First-principles data

## Mg2FePdGe2 (space group P4/nmm)
r²SCAN results
calculated band gap: 0.00 eV

## InGeSb (space group Pbcn, orthorhombic)
r2SCAN+rVV10 results
formation energy: -0.06 eV per atom

## MgCoPdO3 (space group P3m1, trigonal)
r2SCAN+U results
remark: the magnetic order is undecided
magnetic moment: 0.00 μB per atom

## Sn2MoO4 (space group P21/c, monoclinic)
r2SCAN+rVV10 results
density: 5.98 g/cm³
energy above competing phases: 41 meV/atom
cohesive energy: 5.20 eV/atom
states at Fermi level: 0.08 per eV per atom

## Cr3CP (space group Cmcm, orthorhombic), double counting: fixed, bands: pbesol, kelvin: 600
PBEsol+DMFT at 600 K with a fixed double counting results
magnetic ions' share of the states at the poorer edge of the gap by DMFT, taken as 0 if there is no gap or a wide band sets it: 0.00 %

## SiSe (space group Pnma, orthorhombic)
optB86b-vdW results
density: 4.27 g/cm³
states at Fermi level: 0.04 per eV per atom

## Y16O23 (space group P1, triclinic), without spin polarization
r²SCAN results
volume: 15.3 Å³ per atom

## YNbO4 (space group I41/amd)
r²SCAN results
bulk modulus: 136 GPa

## NaGaH4 (space group Cmcm, orthorhombic)
HSE results
calculated least direct gap: 6.22 eV

## MnFeAl4 (space group P4/mmm, tetragonal), without spin polarization
r²SCAN results
formation energy: -0.15 eV per atom

## Mg2Fe6Ni6As7 (space group P-6, hexagonal)
r²SCAN results
formation energy: -0.19 eV per atom

## Pr3Ni4As4 (space group Immm, orthorhombic), (001) surface, without spin polarization
r²SCAN results
work function: 2.49 eV